First-principles data

AgAlSnTe2S2 (C2)
functional: DFT-LDA
remark: doubtful: it includes the strain energy of another functional's geometry
energy of mixing from AgAlSnTe4 and AgAlSnS4 in the I-4 structure: 20.52 meV/atom